Calculated properties

A neutral Li interstitial in Li4Sr3Si2N6 [C2/m] (45-atom cell, from the pure elements) was studied in r2SCAN+rVV10 (remark: doubtful: it includes the strain energy of another functional's geometry), where its energy of formation equals 2.18 eV.